| crystal | case | theory | remark | areal density of contacts between zinc in the film and silicon in the electrode [per nm²] | shortest Zn(film)–Si(electrode) distance [angstrom] | interatomic distance averaged over Zn(film)···Si(electrode) contacts [angstrom] | areal density of contacts between zinc in the film and tungsten in the electrode [per nm²] | shortest Zn(film)–W(electrode) distance [angstrom] | interatomic distance averaged over Zn(film)···W(electrode) contacts [angstrom] |
|---|---|---|---|---|---|---|---|---|---|
| a shorted capacitor of wurtzite ZnO (0001) between WSi2(110) electrodes | 8 cation planes thick, tetragonal WSi2 strained to fit the film, abrupt single-domain model, at the interface that the polarization points toward | r²SCAN+rVV10 | not checked against measurements; the electrode is strained by up to 5.8% | 9.5 | 2.64 | 2.66 | 11.1 | 2.70 | 2.95 |